We ran REBO (force field) on an atomically thin sheet of molybdenum disulfide (+2% uniaxial strain along a shortest lattice vector) and found that its energy relative to the unstrained structure is 4.988 meV atom⁻¹ and its uniaxial stress as force per unit width (positive for tension) is 2.746 N/m.